{"compound": "low-cristobalite SiO2(101) (single-silanol coverage: 4.9 nm⁻²)", "system": "band of the Si-O stretch of OH bonded to Si (mixed with the bend of OH bonded to Si; motion of the slab's own bonds; the lower in wavenumber of 2 such; one mode per cell) at the reacting site after the step O-MoCl4* + N2H4 → O-MoCl3(NHNH2)* + HCl (earlier: MoCl5 binds at O-H and loses Cl as HCl), supercell cross-section 1.6 nm²", "method": "PBEsol", "remark": "the product may have lower forms", "avg. bond length (stretching bonds) [angstrom]": 1.627}